Ir(111)-(2×2) with 0.25 ML of O in fcc sites, surface Ir atom (bonded to 9 Ir, and to C of the adsorbate; 1.3 Å below the adsorbate-free surface's top heavy atom; one of 3 alike) beside reacted hexafluorobutadiene (split into F (on Ir) and C4F5 (on Ir and O)), 0.98 nm⁻² coverage by r²SCAN+rVV10 (remark: other products may be lower) -> shortest Ir–Ir bond length 2.64 angstrom, max. Ir-Ir bond distance 2.82 angstrom, Ir–C(ads) bond length 2.07 angstrom